Computed values

We ran r2SCAN+rVV10 on one HF molecule in OH-containing amorphous SiO2 (OH/Si molar ratio 1/6, cell composition Si36O75H6) (site of lowest insertion energy in one supercell, nearest atom of the unperturbed glass 2.06 Å from its center, tightest contact H–O 1.59 Å, thermal motion neglected) (remark: the glass is a bond-switching model) and found that its largest harmonic wavenumber of the guest species with the host immobilized is 3190 1/cm, its 2nd highest harmonic vibrational wavenumber of the guest in the rigid glass is 920 1/cm, its 3rd largest harmonic wavenumber of the guest species with the host immobilized is 790 1/cm, its 4th highest guest harmonic frequency in the frozen-host approximation is 230 1/cm, its 5th highest guest harmonic frequency in the frozen-host approximation is 170 1/cm and its 6th highest guest harmonic frequency in the frozen-host approximation is 130 1/cm.
We ran r2SCAN on r2SCAN+rVV10 geometries on one H2 molecule in hybrid organosilica glass (SiCOH) with CH2 substituted for one in four bridging oxygens (simulation cell Si32C16O48H32) (lowest-energy solute site in one amorphous cell, centred 2.84 Å from the nearest atom of the solute-free host, minimum solute–host separation r(H–H) = 2.79 Å) (remark: not checked against measurements; the glass is a bond-switching model) and found that its solution energy E_sol (gas-phase reference, negative = bound) is -0.03 eV.